DFT results

compound & space group & system & functional & remark & result \\
\hline
rock-salt YN & Fm-3m & +1.6% biaxial strain in the (110) plane, other dimensions held & MACE-MPA-0+D3(BJ) (machine-learned potential) & - & strain-induced change in total energy 9.253 meV atom⁻¹; mean in-plane stress σ$_∥$ (positive = tensile) 6.175 GPa \\
HgPb$_4$Te$_5$ & I4/mmm & -2% biaxial strain parallel to (001) & GFN1-xTB (tight binding) & - & strain-induced change in total energy 21.62 meV atom⁻¹; mean in-plane stress σ$_∥$ (positive = tensile) -6.087 GPa \\
Cu$_2$HgS$_2$SeSiTe & Cm & under uniaxial strain of +1% in the [001] direction & DFT (PBEsol) & - & strain-induced change in total energy 0.430 meV atom⁻¹; σ$_{uniaxial}$ (tensile > 0) 0.632 GPa \\
Br$_2$Cs$_2$F$_4$Hf & C2/m & +3% biaxial strain parallel to (001) & r2SCAN meta-GGA & - & strain-induced change in total energy 3.080 meV atom⁻¹; mean in-plane stress σ$_∥$ (positive = tensile) 0.713 GPa \\
As$_4$Cu$_2$Sr$_3$Zn$_2$ & P$\bar{3}$m1 & +2.4% biaxial strain parallel to (0001) & SevenNet-l3i5 (machine-learned potential) & - & strain-induced change in total energy 9.469 meV atom⁻¹; mean in-plane stress σ$_∥$ (positive = tensile) 2.673 GPa \\
Co$_3$GeSi & Cmcm & -1.6% biaxial strain parallel to (001) & DFT (PBEsol) & doubtful & strain-induced change in total energy 6.429 meV atom⁻¹ \\
Al$_6$Ni$_3$Pt$_2$Ti & Amm2 & under uniaxial strain of +0.75% in the [100] direction & DFT (PBEsol) & - & strain-induced change in total energy 0.268 meV atom⁻¹; σ$_{uniaxial}$ (tensile > 0) 0.961 GPa \\
FeGaO4 & I41md & +1.6% biaxial strain in the (001) plane, other dimensions held & CHGNet 0.3.0 (machine-learned potential) & - & strain-induced change in total energy 3.533 meV atom⁻¹; mean in-plane stress σ$_∥$ (positive = tensile) 3.282 GPa \\
CrN$_3$VZr & P3m1 & -0.75% biaxial strain parallel to (0001) & PET-OMat-S (machine-learned potential) & - & strain-induced change in total energy 1.216 meV atom⁻¹; mean in-plane stress σ$_∥$ (positive = tensile) -2.722 GPa \\
HfZr2N & Immm & -1.5% biaxial strain in the (001) plane & PET-OMat-S (machine-learned potential) & - & strain-induced change in total energy 7.898 meV atom⁻¹; mean in-plane stress σ$_∥$ (positive = tensile) -4.826 GPa \\
zircon-type O$_4$ScV & I4$_1$/amd & +1% biaxial strain parallel to (001) & PET-OMAD-S+D3(BJ) (machine-learned potential) & - & strain-induced change in total energy 1.957 meV atom⁻¹; mean in-plane stress σ$_∥$ (positive = tensile) 2.689 GPa \\
GaAlSe2 & P-6m2 & -2% biaxial strain in the (0001) plane & MACE-MPA-0+D3(BJ) (machine-learned potential) & - & strain-induced change in total energy 7.558 meV atom⁻¹; mean in-plane stress σ$_∥$ (positive = tensile) -2.623 GPa \\